orthorhombic Pt2GeSi (space group Pmc21); WC; DOS near EF (about ±0.2 eV) 0.239 states/eV per atom
orthorhombic Ag2NiGeO4 (space group Pmm2), (001) in-plane biaxial strain of +1%; vdW-DF2; DOS near EF (about ±0.2 eV) 0.236 states/eV per atom; spin polarization ratio near the Fermi energy 51.58 %; largest local magnetic moment (spin contribution) 0.834 μ_B
rhombohedral ZrC (zirconium carbide) (space group R-3m); SCAN; DOS near EF (about ±0.2 eV) 0.536 states/eV per atom
hexagonal W2SbP2 (space group P63/mmc), in the Cr2SbP2 lattice; vdW-DF2; DOS near EF (about ±0.2 eV) 0.482 states/eV per atom
orthorhombic CdPbSn intermetallic (space group Fmmm); PBEsol; DOS near EF (about ±0.2 eV) 0.417 states/eV per atom
orthorhombic Pt5Ni3 intermetallic (space group Cmm2); WC; DOS near EF (about ±0.2 eV) 1.614 states/eV per atom; spin polarization ratio near the Fermi energy -48.81 %; largest local magnetic moment (spin contribution) 0.886 μ_B
VSn2Se6 (space group P-3m1); vdW-DF-C09; DOS near EF (about ±0.2 eV) 0.379 states/eV per atom; spin polarization ratio near the Fermi energy 70.49 %; largest local magnetic moment (spin contribution) 1.453 μ_B
tetragonal VWO5 (vanadium tungsten oxide) (space group I4mm); PBE; DOS near EF (about ±0.2 eV) 0.318 states/eV per atom
hexagonal NdGaGe (neodymium gallium germanide) (space group P-6m2); PBEsol (remark: not the ground state); DOS near EF (about ±0.2 eV) 5.413 states/eV per atom; mean Fermi velocity ⟨vF⟩ 0.528 10⁵ m/s; spin polarization ratio near the Fermi energy 92.68 %; largest local magnetic moment (spin contribution) 3.757 μ_B
NbGeSb (space group P4/nmm), +3% uniaxial strain along [110]; PBEsol; DOS near EF (about ±0.2 eV) 0.297 states/eV per atom; E_strained − E_unstrained 12.62 meV atom⁻¹; uniaxial stress (tension positive) 6.943 GPa
cubic Be2CrCo intermetallic (space group Fm-3m); PBEsol; DOS near EF (about ±0.2 eV) 0.918 states/eV per atom; mean Fermi velocity ⟨vF⟩ 3.339 10⁵ m/s; spin polarization ratio near the Fermi energy 27.31 %; Hill shear modulus 80.90 GPa; polycrystalline Young's modulus (Hill) 209.2 GPa; stiffness matrix element C11 211.5 GPa
cubic LaB6 (lanthanum boride) (space group Pm-3m); r²SCAN; DOS near EF (about ±0.2 eV) 0.125 states/eV per atom
TiNbN2 (space group R-3m); LAK; DOS near EF (about ±0.2 eV) 0.415 states/eV per atom; mean Fermi velocity ⟨vF⟩ 7.251 10⁵ m/s
WP (space group P-6m2), -1% uniaxial strain along [11-20]; PBE; DOS near EF (about ±0.2 eV) 0.395 states/eV per atom; mean Fermi velocity ⟨vF⟩ 6.640 10⁵ m/s; E_strained − E_unstrained 1.330 meV atom⁻¹; uniaxial stress (tension positive) -2.876 GPa
orthorhombic NbMo intermetallic (space group Cmmm), (100) in-plane biaxial strain of +3%; r²SCAN; DOS near EF (about ±0.2 eV) 0.704 states/eV per atom; mean Fermi velocity ⟨vF⟩ 6.835 10⁵ m/s; E_strained − E_unstrained 36.28 meV atom⁻¹; average in-plane stress (tensile positive) 11.32 GPa
trigonal SiSn (space group P3m1), (11-20) in-plane biaxial strain of -1%; LAK; DOS near EF (about ±0.2 eV) 0.127 states/eV per atom
tetragonal SrAg2Sn2 intermetallic (space group I4/mmm); revPBE; DOS near EF (about ±0.2 eV) 0.365 states/eV per atom
AlB3As4 (space group Imm2); PBEsol (remark: doubtful); DOS near EF (about ±0.2 eV) 0.068 states/eV per atom
IrCoCuAl (space group F-43m); r²SCAN; DOS near EF (about ±0.2 eV) 0.673 states/eV per atom; mean Fermi velocity ⟨vF⟩ 3.816 10⁵ m/s; spin polarization ratio near the Fermi energy -61.75 %; largest local magnetic moment (spin contribution) 1.450 μ_B
antiperovskite Co3InN; WC; DOS near EF (about ±0.2 eV) 0.638 states/eV per atom; spin polarization ratio near the Fermi energy -29.07 %; largest local magnetic moment (spin contribution) 0.861 μ_B
trigonal AlZrN2 (aluminum zirconium nitride) (space group P-3m1), in the AlMoN2 lattice; PBEsol; DOS near EF (about ±0.2 eV) 0.205 states/eV per atom; mean Fermi velocity ⟨vF⟩ 7.876 10⁵ m/s
tetragonal WO2Br (space group P4/mmm); PW91; DOS near EF (about ±0.2 eV) 0.475 states/eV per atom; mean Fermi velocity ⟨vF⟩ 5.723 10⁵ m/s
tetragonal Cr2Fe2C (chromium iron carbide) (space group P4/mmm), +2% [001] uniaxial strain, lateral dimensions fixed; LAK (remark: doubtful: the average over energy may be far from the value at the Fermi level itself, and can even change the other way); DOS near EF (about ±0.2 eV) 0.846 states/eV per atom
CdAsTe3 (space group C2/m), -1% biaxial strain in the (001) plane; PBE+D3(BJ) (remark: doubtful); DOS near EF (about ±0.2 eV) 0.204 states/eV per atom
Heusler ZnCo2Ge, in the MnCo2Ge lattice; PBE; DOS near EF (about ±0.2 eV) 0.656 states/eV per atom; mean Fermi velocity ⟨vF⟩ 2.675 10⁵ m/s; spin polarization ratio near the Fermi energy 32.82 %; largest local magnetic moment (spin contribution) 0.153 μ_B
rhombohedral TiMoCN (space group R3m); TPSS; DOS near EF (about ±0.2 eV) 0.395 states/eV per atom; mean Fermi velocity ⟨vF⟩ 5.206 10⁵ m/s
hexagonal NbWS4 (niobium tungsten sulfide) (space group P-6m2), (0001) in-plane biaxial strain of +0.5%; LDA; DOS near EF (about ±0.2 eV) 0.418 states/eV per atom; E_strained − E_unstrained 0.695 meV atom⁻¹; average in-plane stress (tensile positive) 1.396 GPa
tetragonal In3PSb2 (space group I4/mmm), uniaxial strain ∥ [100]: +1.6%; r²SCAN; DOS near EF (about ±0.2 eV) 0.557 states/eV per atom; E_strained − E_unstrained 1.264 meV atom⁻¹; uniaxial stress (tension positive) 0.908 GPa
hexagonal IrAg intermetallic (space group P-6m2), in the CoAg lattice; PBE; DOS near EF (about ±0.2 eV) 1.205 states/eV per atom; mean Fermi velocity ⟨vF⟩ 3.176 10⁵ m/s
monoclinic Ga2Al2N3P (space group Cm), uniaxial strain ∥ [010]: +1.2%; revPBE; DOS near EF (about ±0.2 eV) 0.014 states/eV per atom
Ag (space group Fm-3m), at 6 GPa; PBE; DOS near EF (about ±0.2 eV) 0.264 states/eV per atom; mean Fermi velocity ⟨vF⟩ 14.21 10⁵ m/s
orthorhombic Ta3NbWMo3 intermetallic (space group Cmm2), (001) in-plane biaxial strain of +0.5%; AM05; DOS near EF (about ±0.2 eV) 0.665 states/eV per atom; E_strained − E_unstrained 0.808 meV atom⁻¹; average in-plane stress (tensile positive) 1.714 GPa